[r2SCAN] La7Ag8ZrO16 (space group Cm, monoclinic): calculated band gap = 0.24 eV